{"compound": "CH3COOH* on bare GaN(10-10)", "system": "coverage 1.01 per nm², reacted: split into C2H3O2 (on Ga) and H (on N), 1 O-H bond opened", "method": "RPBE-D3//r2SCAN+rVV10", "remark": "not checked against measurements; other products may be lower", "energy of reactive adsorption from the gas phase, negative for exothermic adsorption [eV]": -3.11}
{"compound": "atomic H adsorbed on Si(111), with one CH3 on each top Si atom", "system": "coverage 0.87 per nm², reacted: CH4 (with CH3 from the surface, unbound)", "method": "rev-vdW-DF2//r2SCAN+rVV10", "remark": "not checked against measurements; other products may be lower", "energy of reactive adsorption from the gas phase, negative for exothermic adsorption [eV]": -1.74}
{"compound": "SiH2I2/anatase TiO2(101) adsorption system with a bare substrate", "system": "coverage 0.86 per nm², reacted: split into SiH2I (on O and Ti) and I (on Ti), 1 I-Si bond opened", "method": "HSE06-D3//r2SCAN+rVV10", "remark": "not checked against measurements; other products may be lower", "energy of reactive adsorption from the gas phase, negative for exothermic adsorption [eV]": -1.95}
{"compound": "adsorbed Cl2 on bare Ir(111)", "system": "coverage 0.98 per nm², reacted: split into 2 × Cl (on Ir), 1 Cl-Cl bond opened", "method": "r2SCAN+rVV10", "remark": "this method missed its lab check", "energy of reactive adsorption from the gas phase, negative for exothermic adsorption [eV]": -3.85}
{"compound": "SiHCl3 on bare θ-TaN(0001) with an Ta outermost layer", "system": "coverage 1.12 per nm², reacted: split into SiH (on Ta) and 3 × Cl (on Ta), 3 Si-Cl bonds opened", "method": "vdW-DF2", "remark": "the same calculation in r2SCAN+rVV10 missed its lab check; the surface is metastable, as it has a lower form; other products may be lower", "energy of reactive adsorption from the gas phase, negative for exothermic adsorption [eV]": -5.78}
{"compound": "HCl adsorbed on bare NiO(100)", "system": "coverage 0.73 per nm², reacted: split into Cl (on Ni) and H (on O), 1 Cl-H bond opened", "method": "r2SCAN+rVV10", "remark": "not checked against measurements; no Hubbard U", "energy of reactive adsorption from the gas phase, negative for exothermic adsorption [eV]": -1.26}
{"compound": "adsorbed SiCl4 on bare Ru(10-10)", "system": "coverage 1.09 per nm², reacted: split into SiCl2 (on Ru) and 2 × Cl (on Ru), 2 Si-Cl bonds opened", "method": "r2SCAN+rVV10", "remark": "this method missed its lab check; other products may be lower", "energy of reactive adsorption from the gas phase, negative for exothermic adsorption [eV]": -4.68}
{"compound": "MoO2Cl2 adsorbed on a free monolayer of MoS2, with one top S in 16 missing", "system": "coverage 0.72 per nm², reacted: split into MoOCl2 (on S) and O (on Mo), 1 Mo-O bond opened", "method": "ωB97M-V//r2SCAN+rVV10", "remark": "not checked against measurements; other products may be lower", "energy of reactive adsorption from the gas phase, negative for exothermic adsorption [eV]": -1.87}